Simulation summary

PBE run on rhombohedral BAlAsSb(11-20) (R3m, rhombohedral), thickness t = 7.8 Å finished: mean nearest-neighbour distance = 2.210 Å, z_max − z_min of the slab's atomic positions = 6.626 Å, shortest interatomic distance d_min = 2.032 Å
PBEsol run on hcp Pb(0001), thickness t = 8.8 Å finished: mean nearest-neighbour distance = 3.439 Å, z_max − z_min of the slab's atomic positions = 5.756 Å, shortest interatomic distance d_min = 3.439 Å
PBE run on rhombohedral Si2CGe(11-20) (R3m, rhombohedral), thickness t = 5.2 Å finished: mean nearest-neighbour distance = 2.002 Å, z_max − z_min of the slab's atomic positions = 4.768 Å, shortest interatomic distance d_min = 1.806 Å
PBEsol run on AgCu2Sn (Cmcm), (001) surface, 4.4 Å film finished: mean nearest-neighbour distance = 2.632 Å, z_max − z_min of the slab's atomic positions = 2.618 Å, shortest interatomic distance d_min = 2.553 Å
LDA run on tetragonal FeTi2Hf(110) (P4/mmm, tetragonal), thickness t = 4.2 Å (remark: doubtful) finished: mean nearest-neighbour distance = 2.406 Å, z_max − z_min of the slab's atomic positions = 1.970 Å, shortest interatomic distance d_min = 2.267 Å
PBEsol run on half-Heusler FeVSb(110), thickness t = 8.1 Å (remark: doubtful) finished: mean nearest-neighbour distance = 2.311 Å, z_max − z_min of the slab's atomic positions = 6.598 Å, shortest interatomic distance d_min = 2.164 Å
PBE+D3(BJ) run on 1T-HfS2 (P-3m1), sheet, 5 layers finished: mean nearest-neighbour distance = 2.537 Å, thickness between the outermost atoms = 25.93 Å, avg. interlayer spacing = 5.755 Å
r2SCAN run on orthorhombic Cs2S3(100) (Cmc2_1, orthorhombic), thickness t = 7.6 Å finished: mean nearest-neighbour distance = 2.616 Å, z_max − z_min of the slab's atomic positions = 6.910 Å, shortest interatomic distance d_min = 2.058 Å
PBE run on trigonal GaAgO2(11-20) (P3m1, trigonal), thickness t = 4.8 Å (remark: doubtful: the cells may differ in a second way, such as a distortion that only some of them made, so their differences needn't come from the stated change) finished: mean nearest-neighbour distance = 1.941 Å, z_max − z_min of the slab's atomic positions = 4.220 Å, shortest interatomic distance d_min = 1.791 Å
PBE+D3(BJ) run on rhombohedral MoAsF (R3m, rhombohedral), free-standing 2D crystal, 3 ML finished: mean nearest-neighbour distance = 2.311 Å, thickness between the outermost atoms = 15.33 Å, avg. interlayer spacing = 6.073 Å
PBEsol run on TiGeSb, (100) film, about 7 Å thick, with Sn for the outermost Sb finished: mean nearest-neighbour distance = 2.685 Å, thickness between the outermost atoms = 5.650 Å, minimum distance d_min from a substitution site to any atom in the rest of the slab = 2.920 Å
PBE run on K3P (P63/mmc), (0001) surface, 10.1 Å film finished: mean nearest-neighbour distance = 3.360 Å, z_max − z_min of the slab's atomic positions = 8.556 Å, shortest interatomic distance d_min = 3.300 Å